Ta5Nb2 (R-3m, No. 166) by r2SCAN+D3(BJ)-ATM -> volume 17.9 Å³/atom
CSi5 (C2/m) by HSE (remark: doubtful) -> calculated smallest direct gap 0.245 eV